Calculated properties

[a learned potential, on a structure that it relaxed and DFT didn't] YWC₂ (space group Pnma), partner: Ag(111), face: (0 0 1): W_ad on Ag(111) (MLIP energies and geometry, not DFT-relaxed) = 2.06 J m-2, W_ad/W_coh with Ag(111) (MLIP energies and geometry, not DFT-relaxed) = 0.84, MLIP interfacial energy with Ag(111) (MLIP-relaxed geometry, no DFT relaxation) = 1.46 J m-2